Simulation summary

Within r²SCAN, Ge2 Ir1 K1 Pt1 [I-4m2] is found to have a nearest neighbours (Ir–Ge) of 2.47 Å, a nearest neighbours (Pt–Ge) of 2.47 Å and a nearest neighbours (K–Ge) of 3.49 Å.